[one-shot HSE06 on r2SCAN+rVV10 orbitals and geometries] vacuum-separated ZrO2 (100) slab containing 6 cation planes and constructed from the non-centrosymmetric orthorhombic structure (space group Pca2_1), c as the polar axis, adsorbate-free 1×2 supercell of area 51 Å² containing 1 Zn_Zr and 1 V_O, dopants in the second cation layer from the surface (remark: not checked against measurements): solution energy (taking up wurtzite ZnO and giving off monoclinic ZrO2) = 0.854 eV per Zn